First-principles data

Q: What does optB88-vdW give for Mo2Co3Si (space group P63/mmc) (remark: doubtful: it includes the strain energy of another functional's geometry)?
A: The ΔHf is -0.3 eV/atom.

Task: estimate the HISS result for C12H4F4Br2O2 (space group P-1).
Answer: calculated lowest direct bandgap 2.867 eV